Simulation summary

Ge, (110) surface, 16.1 Å film, hydrogen-capped by PBEsol -> nucleus-to-nucleus film thickness excluding hydrogen atoms 13.98 Å, shortest distance between non-H atoms 2.441 Å
ordered Si0.5Ge0.5 in R-3m, (11-20) surface, 7.9 Å film, hydrogen-capped by PBEsol -> nucleus-to-nucleus film thickness excluding hydrogen atoms 5.953 Å, shortest distance between non-H atoms 2.352 Å
ordered Sn0.25Ge0.75 in P3m1, (11-20) surface, 4.2 Å film, hydrogen-capped by PBEsol -> nucleus-to-nucleus film thickness excluding hydrogen atoms 2.145 Å, shortest distance between non-H atoms 2.425 Å